HSE06 run on Ni2Ru2WNb in Imm2, #44 finished: computed band gap E_g = 0.00 eV
HSE06 run on In2Mg in I4/mmm, #139 finished: computed band gap E_g = 0.00 eV